At the rev-vdW-DF2 level, the band of the symmetric N-C stretch of CH2 bonded to C and N (mixed with the rock of CH3 bonded to C; C-C stretch of CH3 bonded to C; one mode per cell) at the reacting site after the step O-H* + Hf(NEt2)4 → O-Hf(NEt2)3* + HNEt2 on α-cristobalite SiO<sub>2</sub>(101) with a single-silanol density of 4.9 nm⁻² (1.6 nm² cell) (remark: such values missed their lab check in r2SCAN+rVV10; the product may have lower forms) shows a band position (harmonic approximation) of 834 cm^-1.
At the RPBE at r2SCAN's lattice level, the complex formed by substitutional germanium on the zirconium site and substitutional silicon on the zirconium site in monoclinic ZrO<sub>2</sub> (charge +1, C1 symmetry, local vibrational mode: the 2nd highest of 3, mainly a stretch of O-Si) (remark: its lab check passed, but had no case like this) shows a harmonic wavenumber ν̃ of 855 cm^-1.
At the PBEsol level, the band of the Si-N stretch of N bonded to two C, Hf and Si (one mode per cell) at the reacting site after the step HfCp(NMe2)3 → Hf(C5H5)(NMe2)2* + NMe2* on pristine Si(100) in the p(2×2) asymmetric-dimer structure (1.2 nm² cell) (remark: the product may have lower forms) shows a band position (harmonic approximation) of 545 cm^-1.
According to r2SCAN+rVV10, the band of the bend of OH bonded to two Al (the 3rd highest in wavenumber of 3 such; 4 modes per cell) at the reacting site after the step O-H* + O-MoF5* → (O)2MoF4* + HF (earlier: MoF6 binds at O-H and loses F as HF) on hydroxylated α-Al<sub>2</sub>O<sub>3</sub>(0001) with a bridging OH density of 15.3 nm⁻² (1.4 nm² cell) (remark: such values missed their lab check in r2SCAN+rVV10; the product may have lower forms) has a mean harmonic wavenumber weighted by IR intensity of 822 cm^-1 and a harmonic wavenumber after deuteration (H → D) of 701 cm^-1.
At the r2SCAN level, interstitial O in wurtzite GaN (P63mc) (charge -2, C3v symmetry, local vibrational mode: the 2nd highest of 3 found about its light atoms, in a phonon gap) (remark: its lab check passed, but had no case like this) shows a harmonic wavenumber ν̃ of 437 cm^-1 and a harmonic vibrational frequency with ¹⁸O substituted for ¹⁶O at the defect O atom of 426 cm^-1.
According to HSE06 at r2SCAN's lattice, the complex formed by a missing silicon atom and a hydrogen interstitial in 3C-SiC (#216) (3C polytype, charge -1, C3v symmetry, local vibrational mode: the highest of 2, mainly a stretch of C-H) has a harmonic wavenumber ν̃ of 3025 cm^-1.
According to PBEsol at r2SCAN's lattice, the complex formed by substitutional zinc on the gallium site and a lithium interstitial in zincblende GaAs (charge 0, C2v symmetry, local vibrational mode: the 2nd highest of 3) has a harmonic vibrational frequency (64-site supercell, single k-point) of 381 cm^-1.
According to PBEsol, the band of the symmetric N-H stretch of weakly hydrogen-bonded NH2 bonded to Si (one mode per cell) at the reacting site after the step N-H* + N-HfCl3* → (N)2HfCl2* + HCl (earlier: HfCl4 binds at N-H and loses Cl as HCl) on β-Si<sub>3</sub>N<sub>4</sub>(0001) with 6.0 NH<sub>2</sub>/nm² and 6.0 NH/nm² (1.5 nm² cell) (remark: such values missed their lab check in r2SCAN+rVV10; another conformer than in r2SCAN+rVV10; the product may have lower forms) has a band position (harmonic approximation) of 3463 cm^-1.
According to PBEsol at r2SCAN's lattice, the complex formed by substitutional nitrogen on the oxygen site and a hydrogen interstitial in cubic Y<sub>2</sub>O<sub>3</sub> (charge 0, C1 symmetry, local vibrational mode: the 2nd highest of 3, a bend or wag of H across its bond to N) has a harmonic wavenumber ν̃ of 876 cm^-1.
At the PBEsol at r2SCAN's lattice level, the complex formed by substitutional nitrogen on the phosphorus site and a missing phosphorus atom in 3C-GaP (charge -1, C1 symmetry, local vibrational mode: the highest of 3) shows a harmonic vibrational frequency (64-site supercell, single k-point) of 493 cm^-1.
According to r2SCAN, Bi on Ge's site next to C on Ge's site in diamond-cubic Ge (Fd-3m) (at the measured lattice, charge 0, C3v symmetry, local vibrational mode: the highest of 2, 2-fold degenerate) (remark: the cell may be too small) has a harmonic wavenumber ν̃ of 554 cm^-1, a harmonic vibrational frequency (64-site supercell, single k-point) of 530 cm^-1 and a harmonic frequency with ¹³C substituted for ¹²C at the defect C atom of 534 cm^-1.
According to rev-vdW-DF2, the band of the bend of CH bonded to two C and Ru (mixed with the C-C stretch of CH bonded to two C and Ru; the 4th highest in wavenumber of 7 such; one mode per cell) at the reacting site after the step C5H5* → C5H4* + H* (earlier: Cp is adsorbed alone) on uncovered (0001) face of ruthenium (1.0 nm² cell) (remark: such values missed their lab check in r2SCAN+rVV10; the product may have lower forms) has a band position (harmonic approximation) of 939 cm^-1.